Computed values

formula & space group & theory & ΔEf [eV/atom] \\
\hline
Lu1 Ni2 Si3 & I4/mmm, No. 139 & DFT-r2SCAN & -0.7 \\